Computed values

Q: What does PBEsol ΔSCF on r²SCAN+rVV10 geometries give for a Xe atom (bonded to 2 F) of intact adsorbed XeF2 on clean (101) face of TiO2 in the anatase structure (adsorbed at a surface density of 0.86 × 10¹⁴ per cm²) (remark: not checked against measurements; at best metastable, as a reacted form is lower; less sure, as electrons probably drifted into a level that the hole pulls down)?
A: The Xe 3d5/2 core-level shift with respect to Xe bound to 2 F atoms in gaseous XeF2 is -1.44 eV.